Computed values

## am-HfO$_2$ with a surface F concentration of 6.7 at./nm², C atom (bonded to 3 H and N; one of 4 alike) of intact adsorbed SiMe2(NMe2)2, surface coverage 0.84 nm⁻²
r²SCAN on r²SCAN+rVV10 geometries results
remark: one small patch, and a learned potential made the glass; the surface is metastable, as it has a lower form
C Bader charge (ground state): 0.30 e
net Bader charge of the core-ionized carbon atom, core-hole charge included: -0.80 e
Bader electron gain ΔN of the adsorbate in response to core ionization (overestimates the transferred charge): 0.09
spread of the C 1s initial-state shifts across like atoms (highest minus lowest): 0.37 eV

## MoSi$_2$ in I4/mmm, (001) cleavage with Al replacing Si atoms at the fracture plane, C11b structure with 2.44 Al atoms per nm² (equivalently 1 per 4 2D primitive cells), neutral cell, separation between planes 1.33 Å apart, both cleavage faces terminated by Si
PBEsol on rescaled r²SCAN geometries results
remark: not checked against measurements
rigid ΔW$_{sep}$ per Al atom (doped minus pure crystal): -0.23 eV
critical stress σ$_c$ for rigid cleavage, estimated at the r²SCAN peak-stress opening: 33.9 GPa
relative change in peak traction compared with the pure crystal, estimated at the r2SCAN peak opening: -5.4 %

## germanium (100) surface in the 2×1 reconstruction with one hydrogen atom at each end of every dimer, etch step (*Ge)2(*GeH)Ge(CH3) + H2O(g) → (*Ge)2Ge(CH3)(OH) + *GeH2 (H2O breaking the Ge-Ge dimer bond), computational cell spanning 1.28 nm² in the surface plane
r²SCAN+rVV10 results
remark: this method missed its lab check on barriers
intrinsic activation barrier (referenced to the adsorbed reactants): 1.37 eV
energy of the transition state with respect to the infinitely separated reactants: 1.15 eV
backward barrier: 1.08 eV
overall activation barrier ΔE‡ (largest uphill difference between any state and a subsequent one): 1.37 eV

## second transition state in the aqueous oxidation of the Ge-H bond of Ge(GeH3)F2-H (a cluster model of germanium) by peracetic acid, 3 further explicit waters, etchant at 1 mol/L, multistep oxidation; at this point: H-O forms, Ge-H breaks, O-O breaks and H transfer
B3LYP-D4/C-PCM results
germanium–hydrogen separation along the bond to the leaving group: 1.651 Å
absolute value of the imaginary frequency: 768 1/cm

## amorphous In-Zn oxide (In:Zn = 1:2), O atom (bonded to 3 In and 1 Zn; 3.10 Å from the defect) at an O vacancy holding one H (charge -1; as H on metal; the missing O was bonded to 4 Zn; nearest metals Zn at 1.8 Å, Zn at 1.8 Å, Zn at 2.0 Å, Zn at 2.1 Å and Zn at 2.9 Å)
r2SCAN meta-GGA results
remark: not checked against measurements; a learned potential made the glass; it may ionize in a larger cell; metals trap two of the electrons, and in HSE06 such forms are almost never as stable as charge +1; without the cell's charged background, about 0.2 eV higher per unit of positive charge; with the core hole its sign may differ
initial-state contribution to the O 1s binding energy shift from the average over O atoms in the defect-free film: 0.39 eV
initial-state O 1s core-level shift (CLS) from the same atom's binding energy in the pristine structure: 0.07 eV

## the Σ3 (22-1)/(001)[1-10] asymmetric tilt grain boundary in rock-salt HfN
LAK + Landauer transport results
remark: the same calculation in r2SCAN missed its lab check on pure metals' clean boundaries; a lower structure may exist
specific resistance: 2.09 fΩ m²
⟨R⟩ for electrons impinging from the (22$\bar{1}$) grain: 71.3 %
⟨R⟩ for electrons impinging from the (001) grain: 68.6 %
ballistic Landauer conductance per unit area: 0.3340 ×10¹⁵ S/m²

## h-BN in P6$_3$/mmc, C–C complex ($\mathrm{C_{N}}$–$\mathrm{C_{B}}$), at the measured lattice, charge +1, spin 1/2, about C2v symmetry, nucleus: N with 3 B at 1.43 to 1.46 Å, 4.28 Å from the atom with the most spin
r²SCAN on HSE06 geometries results
¹⁴N NQCC: 0.29 MHz
integrated spin magnetization in the atom's Voronoi volume: 0.028 electrons

## gas-phase ligand exchange Rh(acac)(cod) + AlI3 → Rh(cod)I + Al(acac)I2, acac: acetylacetonate, cod: 1,5-cyclooctadiene
PW6B95-D3(BJ)//ωB97X-D3(BJ) results
remark: not checked against measurements; a far lower saddle may exist
singlet TS enthalpy at 298 K with respect to the isolated reactants (step 2 of 2): -152.6 kJ/mol

## bare Co(0001), surface Co atom (bonded to 9 Co, and to C of the adsorbate; level with the adsorbate-free surface's top heavy atom; one of 2 alike) beside the adsorbed product of the step ZnEt2 → ZnEt* + Et*, coverage 1.19 per nm²
r²SCAN+rVV10 results
remark: the product may have lower forms
shortest Co–Co bond length: 2.42 Å
largest bond length d(Co–Co): 2.50 Å
substrate–adsorbate bond distance d(Co–C): 2.17 Å

## (0001) slab in vacuum with 7 cation layers cleaved from bulk wurtzite GaN (space group P6_3mc), 2×2 supercell, 3 OH⁻ added on the face P points toward and 3 H⁺ on the opposite face, 1 substitutional Al_Ga per 35 Å² in the middle layers
r²SCAN+rVV10 results
remark: not checked against measurements; sensitive to the arrangement of H; the k-mesh can miss a band edge
IP of the P+ surface: 5.14 eV
ionization potential (IP) of the negative polar face: 4.13 eV
χ (P⁺ surface): 2.91 eV
electron affinity (EA) on the face with negative polarisation charge: 1.90 eV
computed VBM–CBM gap (counting any surface states): 2.23 eV

## amorphous In-Ga-Zn oxide (In:Ga:Zn = 2:1:3), Zn atom (bonded to 4 O; 3.16 Å from the defect) at an O vacancy with one H 2.2 Å away (charge -1; as H on metal; the missing O was bonded to 1 Ga and 2 Zn; the metals nearest to the vacant site are In at 1.6 Å, In at 1.8 Å, Ga at 2.5 Å, Zn at 2.6 Å and Zn at 3.2 Å)
LAK on r²SCAN geometries results
remark: such values missed their lab check; a learned potential made the glass; the structure isn't a minimum in HSE06; metals trap two of the electrons, and in HSE06 such forms are almost never as stable as charge +1; includes a lasting rearrangement of the glass
⁶⁷Zn quadrupolar coupling constant C_Q: 20.7 MHz

## β-Si3N4(0001) with 6.0 NH2 and 6.0 NH per nm², reaction N-H* + Si2H6 → N-SiH2(SiH3)* + H2 (first ligand exchange), 1.50 nm² cell
HSE06-D3(BJ)//r²SCAN+rVV10 with a CCSD(T) cluster correction results
remark: not checked against measurements
energy of adsorption of the unreacted species (exothermic taken as negative): -0.42 eV
reaction energy after byproduct desorption, relative to the separated reactants: -0.77 eV
net energy change for adsorption plus surface reaction, starting from separated reactants and excluding product desorption: -0.83 eV
ΔE$_{des}$ (gaseous product): 0.06 eV

## second intermediate (Int2) for HF$_2$⁻ attack on SiF$_3$-NHBH$_2$ (a cluster representing SiBN) leading to Si–N bond rupture in water, 3 further explicit waters, etchant at 1 mol/L, associative path; at this point: adduct
B3LYP-D4/C-PCM results
silicon–nitrogen separation along the bond to the leaving group: 1.984 Å

## a-SiO$_2$ with a free-OH surface coverage of 1.4 groups/nm², etch step (*O)3Si(OH) + HF(g) + NH3(g) → (*O)2SiF(OH) + *OH + NH3(g) (HF breaking the Si-O back bond, with NH3 as the proton's relay), at the Si atom initially coordinated to four O atoms at 1.62, 1.63, 1.65 and 1.66 Å, breaking the 1.66 Å bond, 1.45 nm² supercell
HSE06-D3(BJ)//r²SCAN+rVV10 results
remark: not checked against measurements; one patch of a glass that a learned potential made; one site of one small amorphous model; the surface is metastable, as it has a lower form
E$_{coads}$ (both molecules before reaction, negative when bound): -1.44 eV
energy of reaction from infinitely separated reactants to surface-bound products prior to desorption: -2.76 eV

## amorphous In-Zn oxide (In:Zn = 1:5), Zn atom (bonded to 4 O; 2.39 Å from the defect) at an O vacancy (charge +2; the missing O was bonded to 4 Zn; nearest metals Zn at 1.7 Å, Zn at 2.4 Å, Zn at 2.7 Å, Zn at 2.9 Å and In at 3.1 Å)
LAK on r²SCAN geometries results
remark: such values missed their lab check; a learned potential made the glass; includes a lasting rearrangement of the glass
⁶⁷Zn quadrupolar coupling constant C_Q: 19.2 MHz

## 4H-SiC, defect pair of vanadium at the Si position and Cl at the C position, on the quasi-cubic site of C and the quasi-cubic site of Si, net spin 2 μB at charge +2 and 3 μB at charge +1
DD-r²SCAN results
remark: the spin is unsure; such values missed their lab check
emission FWHM at 0 K for hole capture in charge state +1: 0.47 eV

## H-covered Si(111), neutral N atom on Si's site, 1.15 nm² cell
r²SCAN+rVV10 results
mean length of the N atom's bonds to the host (in the eighth atomic layer): 1.85 Å
d̄(N–host), top layer, without the site's H: 1.86 Å

## hexagonal La$_2$O$_3$ in P$\bar{3}$m1, Fe at the La position, charge +1, spin 3, about Cs symmetry, nucleus: O with 1 Fe at 1.92 Å and 3 La at 2.37 Å, 1.92 Å from the atom with the most spin
r²SCAN on HSE06 geometries results
remark: in a test radical the isotropic part was over 25% off the all-electron value
isotropic part of the ¹⁷O hyperfine tensor: -11.8 MHz
¹⁷O dipolar hyperfine coupling T (A∥ = a$_{iso}$ + 2T): -2.43 MHz

## the gas-phase silylation Ta(N(CH3)2)5 + SiH2Cl2 → Ta(N(CH3)2)4(SiHCl2) + HN(CH3)2
PW6B95-D3(BJ)//ωB97X-D3(BJ) results
remark: not checked against measurements
enthalpy of reaction at 298 K: 35.6 kJ/mol

## the reaction SiBrCl2* → SiBrCl* + Cl* on Si-terminated HfSi(210) (axes b < c < a)
r²SCAN+rVV10//rev-vdW-DF2 results
remark: the same calculation in rev-vdW-DF2 missed its lab check
barrier height from the adsorbed reactant to the transition state: 0.14 eV

## MgO(100) with each replaced O exchanged for 2 F, 11.4 per nm², starting from the bare surface, recoil ejection of MgF from the surface, whole MgF group kicked away from the surface along its normal, ligands shared with neighbours included, 4 Mg-F and 1 F-Mg surface bonds, Mg 0.45 Å below the topmost atom, 1.41 nm² slab cell at 0 K
HSE06 on r²SCAN geometries results
remark: not checked against measurements
energy required to fully detach neutral MgF without re-optimisation of either fragment: 11.09 eV

## AlN(10-10), with one NH2 on each top Al and one H on each top N, etch step *Al + *NH + HF(g) + HF(g) → *Al-F + *NH-H + HF(g) (HF splitting its H-F bond over Al and NH, with a second HF as the proton's relay), 0.93 nm² cell
HSE06-D3(BJ)//r²SCAN+rVV10 results
remark: other bonds change too; the saddle covers only a later part of the step
computed gap between the highest occupied and lowest unoccupied levels of the thin slab at the TS, including surface states: 4.83 eV

## hydroxylated (111)-oriented slab of bixbyite In$_2$O$_3$ with 3.4 bridged OH groups per nm², Cl atom (bonded to 2 In of the surface) of reacted SiMe3Cl (split into C3H9Si (on O) and Cl (on In)), surface coverage 0.56 nm⁻²
r²SCAN on r²SCAN+rVV10 geometries results
remark: other products may be lower
Cl Bader charge (ground state): -0.69 e
net Bader charge of the core-ionized chlorine atom, core-hole charge included: 0.01 e
Bader electron gain ΔN of the adsorbate in response to core ionization (overestimates the transferred charge): 0.27

## an O vacancy in amorphous In-Si oxide (In:Si = 14:1), mean over sites
HISS results
remark: a learned potential made the glass; not checked against measurements
lowest one-hop vacancy diffusion barrier, q = +2: 0.53 eV